Simulation summary

MgAg$_{2}$SiS$_{4}$ in I-42m by vdW-DF3-opt1 => electron effective mass m* 0.22 m₀
Sr3BrCl5 in Amm2 by DFT (LDA) => electron effective mass m* 0.43 m₀
RbCd$_{4}$P$_{2}$As in P4/mmm by MS1 => electron effective mass m* 0.10 m₀
Zn$_{3}$Ga$_{2}$O$_{6}$ in R3m by DFT (LDA) => electron effective mass m* 0.18 m₀
ordered TiPtGe$_{0.5}$Sn$_{0.5}$ in R3m by DFT-r2SCAN => electron effective mass m* 0.61 m₀
KLaHf$_{2}$O$_{6}$ in P4/mmm by DFT-PBEsol => electron effective mass m* 0.57 m₀
LaSeO$_{3}$F in P-1 by r²SCAN+D4 => electron effective mass m* 2.65 m₀
Rb2LuGaBr5Cl in P1 by TM (remark: doubtful) => electron effective mass m* 0.66 m₀
ordered LiMg$_{0.5}$Hg$_{0.5}$F$_{3}$ in R3 by r²SCAN+SOC => electron effective mass m* 0.64 m₀
Cs2PdClBr3 in Amm2 by r²SCAN+SOC (remark: doubtful) => electron effective mass m* 1.23 m₀
Ga4PAs2Sb in Pmm2 by DFT-PBEsol (remark: doubtful: the gap is so narrow that the bands may be inverted) => electron effective mass m* 0.03 m₀
LaInS$_{2}$ in R-3m by HSE03 => electron effective mass m* 1.13 m₀
K2NaAs in F-43m by DFT-PBEsol => electron effective mass m* 0.09 m₀
BaPbCdO2Cl2 in Cm by SCAN+rVV10 => electron effective mass m* 0.88 m₀
Cs$_{2}$PtF$_{2}$Br$_{2}$ in Pmm2 by DFT-HSE06 => electron effective mass m* 1.15 m₀
AgScSe$_{2}$ in I-42d by AM05 => electron effective mass m* 1.06 m₀
ordered Cd$_{0.75}$Hg$_{0.25}$S$_{0.5}$Se$_{0.5}$ in Pmm2 by r²SCAN+D4 => electron effective mass m* 0.09 m₀
ScGa$_{3}$O$_{6}$ in P-6m2 by SCAN+rVV10 => electron effective mass m* 0.26 m₀
Y$_{2}$BiSbS$_{6}$ in Pm by DFT-PBEsol => electron effective mass m* 0.60 m₀
ordered PbTe$_{0.6}$S$_{0.2}$Se$_{0.2}$ in Cm by rMS-RPBEl (remark: doubtful) => electron effective mass m* 0.22 m₀
ordered In$_{0.4}$Al$_{0.6}$As$_{0.6}$Sb$_{0.4}$ in R3m by DFT-HSE06 (remark: doubtful: the gap is so narrow that the bands may be inverted) => electron effective mass m* 0.07 m₀
LiTlCl$_{2}$ in Cmcm by r²SCAN+rVV10+SOC => electron effective mass m* 0.64 m₀
CdBe$_{3}$S$_{2}$Te$_{2}$ in Pm by DFT-PBEsol => electron effective mass m* 0.23 m₀
Cd$_{6}$BeS$_{7}$ in R3m by DFT-PBEsol => electron effective mass m* 0.14 m₀
NaSr$_{2}$InI$_{2}$Br$_{4}$ in P1 by DFT-PBEsol => electron effective mass m* 0.94 m₀
Mg$_{2}$AgGaTe$_{4}$ in I-42m by DFT-PBEsol => electron effective mass m* 0.12 m₀
GaBP$_{2}$ in Cm by r²SCAN+D3(BJ) => electron effective mass m* 0.31 m₀
SrCaCdAsSb in Cmc2$_{1}$ by MS1 => electron effective mass m* 0.13 m₀
Cu$_{2}$ZnSiSTe$_{3}$ in Cm by rMS-RPBEl => electron effective mass m* 0.23 m₀
LuBS$_{3}$ in C2/m by DFT-r2SCAN (remark: doubtful: two programs disagree under PBEsol) => electron effective mass m* 0.91 m₀
Cd5Hg3S8 in P3m1 by DFT-r2SCAN => electron effective mass m* 0.09 m₀
ordered Cs$_{0.5}$K$_{0.5}$HI$_{2}$ in I422 by M11-L => electron effective mass m* 0.46 m₀